First-principles data

Mo5CoPd3Pt in Pmm2
functional: PBEsol
density of states within about 0.2 eV of the Fermi level: 0.925 states/eV per atom
spin polarisation near the Fermi level: 1.52 %
largest spin moment on one atom: 0.137 μB

Li3NbS2Se2 in Cmm2, +1.6% biaxial strain in the (100) plane
functional: HSE06
lattice constant a: 8.394 Å
lattice constant b: 9.135 Å
lattice constant c: 6.279 Å
density: 2.316 g/cm³
mean distance to the nearest neighbour: 2.387 Å
shortest distance from Nb to its first shell of neighbours: 2.262 Å

Al4 Ca1 Pd2 Si2 Sr1 in C2, no. 5, +2.4% biaxial strain in the (100) plane, other dimensions held
functional: r2SCAN
calculated band gap: 0.00 eV

NaBaHgBi in F-43m
functional: PBEsol
remark: doubtful
static dielectric constant: 39.2

WZ aluminum arsenide, -2% uniaxial strain along [0001]
functional: GFN1-xTB (tight binding)
energy relative to the unstrained cell: 3.222 meV/atom
uniaxial stress, positive in tension: -2.368 GPa

As3 Hf2 Mg2 Pt4 Sb1 in C2, no. 5, -2.4% biaxial strain in the (001) plane, other dimensions held
functional: HSE06
remark: doubtful: the gap is so narrow that the bands may be crossed or inverted
calculated smallest direct gap: 0.119 eV

Cu3Sb4 in C2/m, at 7.5 GPa
functional: LDA
density of states within about 0.2 eV of the Fermi level: 0.350 states/eV per atom

Zn2SnGeS6 in R3
functional: MGGAC
calculated smallest direct gap: 2.117 eV

Co2 Cu1 Nb3 in P4/mmm, no. 123
functional: r2SCAN
volume: 14.2 Å³/atom

As2 Se6 Sn3 in P-3, no. 147
functional: r2SCAN
lattice constant a: 7.296 Å
lattice constant c: 6.806 Å
density: 5.186 g/cm³
mean distance to the nearest neighbour: 2.583 Å

Sr6AsP2At3 in C2/m, -2% uniaxial strain along [100]
functional: PBEsol
remark: doubtful
mean electron effective mass: 0.41 m_e

As1 B2 P1 in I-42d, no. 122, -0.8% uniaxial strain along [001]
functional: PBEsol
mean electron effective mass: 0.30 m_e